{"formula": "solid Ru(C5Me5)(CO)2Cl", "case": "ordered model of a disordered molecular solid, P-1 symmetry, primitive-cell Z = 2", "xc": "rev-vdW-DF2", "remark": "this method missed its lab check on differences between like compounds; probably too high, as the crystal has no thermal expansion or disorder", "sublimation entropy at 298 K and 1 bar [J/(mol K)]": 221}
{"formula": "solid Fe(C8H14NO)2 (C8H14NO has SMILES CC([O-])=CC(C)=NC(C)C)", "case": "molecular crystal, space group Iba2, 4 formula units per primitive cell", "xc": "rev-vdW-DF2", "remark": "this method missed its lab check on differences between like compounds; probably too high, as the crystal has no thermal expansion or disorder", "sublimation entropy at 298 K and 1 bar [J/(mol K)]": 251}
{"formula": "sublimation 1/2 Au2(C10H17N2)2(s) → AuC10H17N2(g) (C10H17N2 has SMILES CC1(C)CC2CC(C)(C)[N-]C2=N1)", "case": "molecular crystal, orthorhombic, Pbca, Z = 4", "xc": "rev-vdW-DF2", "remark": "this method missed its lab check on differences between like compounds; probably too high, as the crystal has no thermal expansion or disorder", "sublimation entropy at 298 K and 1 bar [J/(mol K)]": 230}
{"formula": "sublimation of HgI2", "case": "sheet structure in P42/nmc, primitive cell of 2 formula units", "xc": "rev-vdW-DF2", "remark": "this method missed its lab check on differences between like compounds; probably too high, as the crystal has no thermal expansion or disorder; the volume may be wrong, to judge by measurements", "sublimation entropy at 298 K and 1 bar [J/(mol K)]": 153}